crystal	space group	case	theory	calculated band gap [eV]
WMoRuNi	Pmm2	+0.8% uniaxial strain along [010]	rSCAN	0.00